Simulation summary

## Zr2ZnGa5 (space group I4/mmm)
r²SCAN results
volume: 16.8 Å³/atom